Calculated properties

We ran DFT-LDA on 4-layer MoSe<sub>2</sub> with AbA BcB AbA BcB stacking (planes listed from the bottom, A/B/C for anions, vertical displacement field given as D/ε0, positive values point upward, coordinates frozen, lower vacuum potential subtracted from upper, not counting the external field's own drop) (remark: not checked against measurements) and found that its potential step ΔV under a vertical field of 2 V/nm is 4448.9 mV.

When a 3-layer stack of BN in Ab Bc Ab stacking (planes listed from the bottom, A/B/C for anions, vertical displacement field given as D/ε0, positive values point upward, coordinates frozen, lower vacuum potential subtracted from upper, not counting the external field's own drop) is calculated with rev-vdW-DF2 (remark: not checked against measurements), the potential step ΔV under a vertical field of 2 V/nm is 1256.8 mV.